| crystal | symmetry | system | theory | density of states within about 0.4 eV of the Fermi level [states/eV per atom] |
|---|---|---|---|---|
| orthorhombic Mo2C | - | B at the C position (B_C), 25% B | DFT-r2SCAN | 0.506 |
| WGeSi | I4mm | - | DFT-r2SCAN | 0.151 |
| InGa2Bi3 | P3m1 | neutral Bi vacancy (V_Bi) (next to 3 Ga and 1 In), 24-atom cell | SCAN | 0.344 |
| TaWMoN3 | P3m1 | neutral N vacancy (V_N) (next to 3 Ta and 3 W), 24-atom cell | DFT-PBE | 0.441 |